Ba2TiZrO6 (P4/mmm) (at 3 GPa) was studied in rigid-ion Morse (force field), where its cell volume per atom equals 13.6 Å³ per atom.